HSE06 gives rhombohedral In7NAs6 (R3m) (+0.8% biaxial strain in the (0001) plane) a computed electronic band gap of 0.0 eV.